Calculated properties

Calculations on a Hf-for-W substitution in WGeSi (space group No. 107) (1 in 9) with GGA-PBE yield a density of states within about 0.4 eV of the Fermi level of 0.257 states/eV per atom.
With AM05, we obtain for the Cd3SeTe2 (100) surface (space group No. 119) (4.5 Å film) a calculated band gap of 2.11 eV.
With LDA, we obtain for the (110) surface of YAlSi (space group Cmcm) (7.5 Å film) (remark: doubtful: it includes the strain energy of another functional's geometry) a surface energy of 1.73 J/m².
With GGA-PBEsol, we obtain for the zirconium cobalt silicide Zr4Co7Si6 (space group No. 229) a formation energy of -0.88 eV per atom.